Computed values

amorphous In-Ga-Zn oxide (In:Ga:Zn = 5:1:6), O atom (bonded to 3 In and 1 Ga; 3.86 Å from the defect) at an O vacancy (charge +2; the missing O was bonded to 2 In and 2 Zn; nearest metals In at 2.5 Å, Zn at 2.6 Å, Zn at 2.6 Å, Zn at 2.6 Å and In at 2.7 Å)
functional: HSE06 on r2SCAN geometries
remark: such values missed their lab check; a learned potential made the glass; the sign means little, as η is near 1
NQCC C_Q for ¹⁷O: -2.07 MHz

amorphous 5:1:3 indium-gallium-zinc oxide, O atom (bonded to 3 In and 1 Zn; 3.73 Å from the defect) at interstitial H (charge -1; as a hydroxyl; nearest metals Zn at 2.6 Å, In at 2.6 Å, Zn at 3.0 Å, In at 3.0 Å and In at 3.2 Å)
functional: HSE06 on r2SCAN geometries
remark: such values missed their lab check; a learned potential made the glass; it may ionize in a larger cell; metals trap two of the electrons, and in HSE06 such forms are almost never as stable as charge +1; includes a lasting rearrangement of the glass
NQCC C_Q for ¹⁷O: 3.13 MHz

amorphous ternary oxide containing indium and zinc in a mole ratio of 1 to 3, O atom (bonded to 1 In and 3 Zn; 3.33 Å from the defect) at an O vacancy (charge 0; the missing O was bonded to 1 In and 3 Zn; nearest metals Zn at 1.7 Å, Zn at 1.8 Å, In at 2.0 Å, Zn at 2.4 Å and In at 3.3 Å)
functional: r²SCAN
remark: such values missed their lab check; a learned potential made the glass
NQCC C_Q for ¹⁷O: 1.89 MHz
asymmetry parameter η of the electric field gradient tensor: 0.49

amorphous 10:1:1 indium-gallium-zinc oxide, O atom (bonded to 3 In; 2.85 Å from the defect) at an O vacancy holding one H (charge -1; as H on metal; the missing O was bonded to 3 In; nearest metals In at 2.1 Å, In at 2.1 Å, In at 3.1 Å, In at 3.6 Å and Ga at 3.7 Å)
functional: r²SCAN
remark: such values missed their lab check; a learned potential made the glass; it may ionize in a larger cell; metals trap two of the electrons, and in HSE06 such forms are almost never as stable as charge +1; includes a lasting rearrangement of the glass
NQCC C_Q for ¹⁷O: 5.57 MHz
asymmetry parameter η of the electric field gradient tensor: 0.28

amorphous ternary oxide containing gallium and zinc in a mole ratio of 5 to 1, O atom (bonded to 2 Ga and 1 Zn; 2.98 Å from the defect) at interstitial H (charge +1; as a hydroxyl; nearest metals Ga at 2.4 Å, Zn at 2.4 Å, Ga at 2.6 Å, Ga at 3.1 Å and Ga at 3.2 Å)
functional: HSE06 on r2SCAN geometries
remark: such values missed their lab check; a learned potential made the glass; the sign means little, as η is near 1
NQCC C_Q for ¹⁷O: -5.19 MHz

amorphous In-Ga oxide (In:Ga = 1:1), O atom (bonded to 3 In and 1 Ga; 3.26 Å from the defect) at interstitial H (charge -1; as H on metal; nearest metals Ga at 1.6 Å, In at 1.9 Å, Ga at 2.7 Å, In at 2.9 Å and Ga at 3.0 Å)
functional: r²SCAN
remark: such values missed their lab check; a learned potential made the glass; usually not the lowest form at this charge; the sign means little, as η is near 1
NQCC C_Q for ¹⁷O: -2.55 MHz
asymmetry parameter η of the electric field gradient tensor: 0.95

a-InGaZnO₄ obtained at a quenching rate of 3 K ps⁻¹, O atom (bonded to 2 Ga and 2 Zn at 1.87 to 2.07 Å), defect-free, quenched sample 4
functional: r2SCAN with semicore states
remark: such values missed their lab check; a learned potential made the glass
NQCC C_Q for ¹⁷O: 2.94 MHz

amorphous In-Zn oxide (In:Zn = 1:1), O atom (bonded to 2 In and 2 Zn; 3.83 Å from the defect) at interstitial H (charge -1; as H on metal; nearest metals Zn at 1.7 Å, In at 1.8 Å, In at 3.1 Å, Zn at 3.1 Å and In at 3.3 Å)
functional: LAK on r2SCAN geometries
remark: such values missed their lab check; a learned potential made the glass; usually not the lowest form at this charge; includes a lasting rearrangement of the glass
NQCC C_Q for ¹⁷O: 2.47 MHz